## Ba3Ag2Si4 (C2/m, monoclinic)
r²SCAN results
first-neighbor distance r(Si–Si): 2.32 Å
minimum Ag–Si interatomic distance: 2.55 Å
minimum Ba–Si interatomic distance: 3.48 Å
minimum Ba–Ag interatomic distance: 3.51 Å

## P4O7S (P-1, triclinic)
r²SCAN+rVV10 results
minimum P–O interatomic distance: 1.45 Å
minimum P–S interatomic distance: 1.88 Å